Simulation summary

Within r2SCAN meta-GGA, γ′-NbCo3 is found to have a shear modulus of 81 GPa and a Young's modulus of 219 GPa.
Within DFT (PBE), BaMg2Al2N4 [P4/m, no. 83] is found to have a volume of 13 Å³/atom.
Within DFT (PBEsol), MgNi3C [Pm-3m, no. 221] is found to have a formation energy of -0.2 eV/atom.
BaFe2PdO5 [Pmma, no. 51] was studied in r2SCAN+U, where its density equals 5.09 g/cm³.
PdPtS2 [Pmna, no. 53] was studied in r2SCAN meta-GGA, where its volume equals 19 Å³/atom.
Within r2SCAN+rVV10, TlCuCl2F [Cmme] is found to have a calculated band gap of 0.5 eV.
CdAlPS [Pmm2, no. 25] was studied in r2SCANh, where its calculated least direct gap equals 2.68 eV, its density equals 3.73 g/cm³ and its energy above competing phases equals 22 meV/atom.
LaZrF7 [P21, no. 4] was studied in r2SCAN meta-GGA, where its magnetic moment equals 0.0 μB/atom.
Within r2SCAN+rVV10, RaPtI6 [P42/m] is found to have a calculated band gap of 0.7 eV.
Within r2SCAN meta-GGA, KCrI3 [Pnma, no. 62] is found to have a density of 4.31 g/cm³, an energy above competing phases of 41 meV/atom and a cohesive energy of 2.64 eV/atom.
Within mBJ, K2Na2Zn2PbGe [Pmmn] is found to have a calculated excess of the least direct gap over the band gap in mBJ of 0.03 eV.
BaAuF5 [Cmme, no. 67] was studied in r2SCAN meta-GGA, where its formation energy equals -2.5 eV/atom.
elpasolite K2LiInF6 (gap: HSE06) was studied in the Bethe-Salpeter equation (on r2SCAN's bands, from HSE06's gap), where its photon energy of the first bright exciton (counted from HSE06's gap) equals 6.15 eV.
AgF3 [R-3c] was studied in r2SCAN meta-GGA, where its formation energy equals -1.2 eV/atom.
TiNBr (titanium nitride bromide) [Pca21, no. 29] (gap: HSE06, wavelength: 589, thickness: 500) was studied in r2SCAN+rVV10, where its calculated Kane energy of the transition across the least direct gap equals 0.00 eV.
Within r2SCAN meta-GGA, La3SiBi2 [C2/m, no. 12] is found to have a volume of 34 Å³/atom.
Within HSE06 hybrid DFT, Eu4As2O [I4/mmm, no. 139] is found to have a calculated band gap of 0.0 eV.
KNa2BiF6 [Pmn21, no. 31] was studied in an optimally tuned hybrid with spin-orbit coupling, where its calculated band gap equals 7.8 eV.
TiClF3 [P63/m, no. 176] was studied in r2SCAN+rVV10, where its volume equals 16 Å³/atom.
Within HSE06 hybrid DFT, BaPa2TiN5 [Immm, no. 71] is found to have a calculated band gap of 0.0 eV.
Within DFT (PBE), Cs3K3Pd2Pt [P-62m] is found to have a volume of 40 Å³/atom.
Within r2SCAN meta-GGA, Ni2ZrS4 [I41/a] is found to have a formation energy of -1.0 eV/atom.
Tl2MnI4 [Cmmm, no. 65] was studied in PBEsol+DMFT at 600 K, paramagnetic, where its largest instantaneous local moment along one axis by DMFT equals 4.88 μB, its paramagnet's largest lasting local moment along one axis by DMFT equals 4.9 μB and its gap of the paramagnet by DMFT equals 2.2 eV.
Within r2SCAN meta-GGA, rhombohedral potassium niobate [R3m, no. 160] is found to have a density of 4.59 g/cm³ and a cohesive energy of 5.94 eV/atom. In the lab, KNbO3 (rhombic, Amm2) shows a density of 4.64 g/cm³.